MS0 predicts that a (110) slab of Ag2 Ba1 Sb2 [No. 129] (d_slab = 9.5 Å) has a density of states within about 0.2 eV of the Fermi energy of 0.433 states/eV per atom.
PBEsol gives ordered Mg₀.₆Hg₀.₄S₀.₂Te₀.₈ [No. 8] an a of 7.752 Å, a unit-cell parameter b of 4.494 Å, a c lattice constant of 18.38 Å, a ρ_calc of 5.323 g/cm^3, a ⟨dNN⟩ of 2.695 Å and a mean interatomic distance between mercury and its 4 nearest neighbouring atoms of 2.747 Å.
PET-OMAD-S (machine-learned potential) gives Mo1 Nb1 V2 [No. 123] a V/N of 14.6 Å3/atom.
PET-MAD-S 1.6 (machine-learned potential) predicts that a (010) slab of ordered Sc₀.₆In₀.₂Ga₀.₂N [No. 44] (d_slab = 6.8 Å) has a specific surface energy of 1.20 J/m².